First-principles data

HSE run on rock-salt magnesia, phosphorus-on-oxygen substitution, charge +2, spin 1/2, about C2 symmetry, nucleus: O with 6 Mg at 2.09 to 2.20 Å, 2.81 Å from the atom with the most spin, mean of 2 alike (remark: this charge is never the stable one) finished: oxygen-17 hyperfine interaction tensor eigenvalue closest to zero = -7.21 MHz, principal component of A(¹⁷O) with the second-largest magnitude = -7.28 MHz, ¹⁷O principal hyperfine coupling constant (largest in magnitude) = -32.9 MHz, core-polarisation term of the isotropic ¹⁷O HFCC = 6.93 MHz
optB88-vdW//rev-vdW-DF2 run on CH3C(O)N* → CH2C(O)N* + H* on Cu(111) (remark: not checked against measurements) finished: reaction energy E_rxn, non-interacting separate adsorbates = 1.37 eV
PBEsol on rescaled r2SCAN geometries run on scandium trialuminide (Al3Sc) in No. 221, phosphorus hopping between interstitial positions (remark: not checked against measurements) finished: migration barrier for 3D diffusion without ZPE correction = 1.63 eV, Em for 3D diffusion (incl. r2SCAN ZPE) = 1.63 eV
B2GP-PLYP-D3(BJ)//ωB97X-D3(BJ) run on the gas-phase ion-pair formation e⁻ + (SiMe2O)3 → C6H17O3Si3⁺ (SMILES [CH2][Si]1(C)O[Si](C)(C)O[Si](C)(C)O1) (rearranged) + H⁻ + e⁻, parent molecule: hexamethylcyclotrisiloxane (remark: not checked against measurements) finished: thermochemical threshold Eth(0 K) = 9.83 eV
GGA-PBEsol run on aluminum (Al) in No. 225, randomly distributed O interstitials, 2.9 defects per 100 lattice sites finished: typical spacing from one oxygen atom to the closest other oxygen atom = 5.57 Å, typical nearest-neighbor distance from O to Al = 1.88 Å, typical spacing from one aluminum atom to the closest other aluminum atom = 2.82 Å
r²SCAN run on interstitial H near the a-HfO2/a-SiO2 interface, 0.4 Å from interface 2 in a-SiO2, bonded to 1 O for q = +1 and to 1 Si for q = -1 (remark: one site in one model; the H stays a proton, with its electrons on the stack's own atoms; not converged with the cell's size; its depth differs with its charge; the same calculation in HSE06 missed its lab check) finished: effective correlation energy U_eff at charge state 0 = -2.86 eV
r²SCAN run on gallium(III) nitride (GaN) in No. 186, S replacing N at the I1 fault, (0001) plane,, charge state +1 finished: Bader charge on S at the site closest to the fault plane = -1.05 e, distance between sulfur and its closest atom, for S on the site nearest the fault plane = 2.251 Å, sulfur Bader net charge away from the fault (bulk-like site) = -1.06 e, nearest-neighbor distance of S far from the fault = 2.25 Å
ωB97M-V//ωB97X-D3(BJ) run on MoO2I2 + SiH4 → MoO(SiH3)(OH)I2 (addition, gas phase) finished: Eckart tunneling correction factor for the highest transition state at 100 °C = 5.9, Eckart tunneling correction factor for the highest transition state at 200 °C = 2.6, Eckart tunneling correction factor for the highest transition state at 300 °C = 1.9, Eckart tunneling correction factor for the highest transition state at 400 °C = 1.5
rev-vdW-DF2 run on OH* dissociation to H* and O* on the Al-terminated Al3Ti(110) surface (remark: this method missed its lab check) finished: Ea from the adsorbed reactant = 0.56 eV
ωB97X-D3(BJ) run on gas-phase oxidative addition Rh(C2H4)2(acac) + HCl → RhH(C2H4)2(acac)Cl, acac: acetylacetonate finished: q_Hirshfeld(Rh) in the product = 0.42 e
PBEsol ΔSCF on r2SCAN geometries run on 4H-silicon carbide in No. 186, hydrogen at an interstitial site paired with oxygen at an interstitial site, 4H polytype, charge +1, on the C site with 4 Si at 1.88 to 1.90 Å, atom: Si with 1 O at 1.75 Å and 3 C at 1.82 to 1.86 Å, 1.7 Å from the defect (remark: such values missed their lab check; the frozen core may make Si's shifts 10 to 20% too large) finished: silicon 2p core-electron binding energy minus its value at the same site in the defect-free lattice = 1.23 eV, Si 2p BE shift referenced to the mean over Si sites in the pristine host = 1.25 eV
RPBE//rev-vdW-DF2 run on Ru(cyclo-CH2CHCHCHCHCH)(CO)3* → Ru(CO)3* + cyclo-CH2CHCHCHCHCH* on Ru(0001) (remark: this method puts whole depositions too far uphill) finished: reaction energy E_rxn, non-interacting separate adsorbates = -1.02 eV
RPBE run on MnP-type NiSi in Pnma, Ru on Ni's site next to a vacancy of Ni, in the lowest form on its migration path (remark: a rival form or path lies close; not checked against measurements) finished: Ω_rel = 0.3 Å³
scalar-relativistic PBE0 run on pair of neutral Nb and Sn atoms in vacuum, lowest-energy spin-unrestricted solution found (remark: unlike r2SCAN's) finished: difference between the numbers of majority- and minority-spin electrons at 1.3 Å = 1, difference between the numbers of majority- and minority-spin electrons at 2.4 Å = 5
r2SCAN+rVV10 run on a free-standing (001) film of 6 cation layers cut from polar orthorhombic (Pca21) HfO2, polar axis c, with 1 × (F⁻ added on the positive face and O replaced by F on the negative face) per 26 Å² cell (remark: not checked against measurements) finished: average bond length d_avg of F coordinated to 2 metal atoms at the surface with positive polarization charge = 2.24 Å, average Bader charge on F atoms bonded to 2 cations at the positively polarized surface = -0.78 e, average bond length d_avg of O coordinated to 2 metal atoms at the surface with positive polarization charge = 2.01 Å, average Bader charge on O atoms bonded to 2 cations at the positively polarized surface = -1.29 e, average bond length d_avg of O coordinated to 3 metal atoms at the surface with positive polarization charge = 2.16 Å, average Bader charge on O atoms bonded to 3 cations at the positively polarized surface = -1.25 e
DFT-LDA run on polar orthorhombic (Pca21) HfO2 with Sc on 18.8% of the cation sites and compensating vacancies on 4.69% of the O sites, σ = 0, Hf26Sc6O61 SQS (one configuration), monodomain, direction 1 = longest axis, direction 3 = +P defined from the fluorite structure (remark: not checked against measurements; the polar phase is strongly distorted; a more distorted form of the stress-free polar phase is lower) finished: stiffness tensor element c44 = 65 GPa, stiffness tensor element c55 = 56 GPa, stiffness tensor element c66 = 79 GPa
scalar-relativistic LDA run on pair of neutral Al and W atoms in vacuum, lowest state found, E(AB) − E(A) − E(B) (remark: not checked against measurements; lacks spin-orbit coupling, which matters here) finished: pair interaction energy at an interatomic distance of 1.5 Å = 11.59 eV, pair interaction energy at an interatomic distance of 1.6 Å = 7.035 eV, pair interaction energy at an interatomic distance of 1.8 Å = 1.790 eV, pair interaction energy at an interatomic distance of 2 Å = -0.855 eV, pair interaction energy at an interatomic distance of 2.2 Å = -2.075 eV, pair interaction energy at an interatomic distance of 2.4 Å = -2.773 eV
r2SCAN+rVV10//rev-vdW-DF2 run on Co(acac)2(ad) + H(ad) → Co(acac)(ad) + acacH(ad) on the (0001) face of cobalt, Hacac: acetylacetone (enol), acac: acetylacetonate (remark: the same calculation in rev-vdW-DF2 missed its lab check; its magnetic state may differ from rev-vdW-DF2's; only an estimate, as no saddle converged) finished: activation barrier with respect to the separately adsorbed reactants = 1.54 eV
transition-state theory on HSE06-D3(BJ)//r2SCAN+rVV10 run on amorphous Si3N4 with 4.3×10¹⁴ cm⁻² NH2 and 4.3×10¹⁴ cm⁻² NH, reaction N-H* + EtI → N-C2H5* + HI (EtI = iodoethane), surface cell area 1.16 nm², p = 10 Pa (remark: r2SCAN+rVV10 missed its lab check on sticking probabilities; its edge-sharing tetrahedra may be unusually reactive; one patch of a glass that a learned potential made; the adsorbed product is no minimum; the slab has a lower form) finished: log10 of the net rate per site in s⁻¹ at 150 °C, ignoring competing reactions = -8.7, log10 of the net rate per site in s⁻¹ at 250 °C, ignoring competing reactions = -7.0, log10 of the net rate per site in s⁻¹ at 350 °C, ignoring competing reactions = -5.8, log10 of the net rate per site in s⁻¹ at 450 °C, ignoring competing reactions = -4.9
rev-vdW-DF2//r2SCAN+rVV10 run on SiH2(NEt2)2 adsorbed on amorphous Al2O3 with 7.2 OH per nm², coverage 0.45 × 10¹⁴ cm⁻², molecular state (remark: not checked against measurements; one small patch, and a learned potential made the glass; the surface is metastable, as it has a lower form) finished: adsorption energy E_ads (negative = exothermic) = -1.17 eV
rev-vdW-DF2 run on SiBr2CH3* → SiBrCH3* + Br* on the Si-terminated Mo3Si(110) surface (remark: this method missed its lab check) finished: Ea from the adsorbed reactant = 0.21 eV
rev-vdW-DF2 on r2SCAN+rVV10 geometries run on one Mg atom on free-standing pristine graphene (remark: the same calculation in r2SCAN+rVV10 missed its lab check) finished: E_bind at the most favourable binding site, free-atom reference, positive when bound = 0.15 eV, relative energy of the permeation transition state (reference: isolated atom) = 9.90 eV
RPBE//rev-vdW-DF2 run on reaction step Ta(NH2)Br5(ad) → Ta(HBr)(NH)Br4(ad) over ε-TaN(10-11) with nitrogen termination (remark: this method puts whole depositions too far uphill) finished: reaction energy E_rxn, non-interacting separate adsorbates = 1.51 eV
LAK on r2SCAN geometries run on non-crystalline Ga-Zn oxide of metal composition Ga:Zn = 5:1, Ga atom (bonded to 5 O; 3.50 Å from the defect) at an O vacancy holding one H (charge +1; as H on metal; the missing O was bonded to 3 Ga; nearest metals Ga at 1.8 Å, Ga at 2.0 Å, Ga at 2.0 Å, Zn at 3.2 Å and Ga at 3.4 Å) (remark: such values missed their lab check; a learned potential made the glass; includes a lasting rearrangement of the glass) finished: gallium-71 quadrupolar coupling C_Q = 36.8 MHz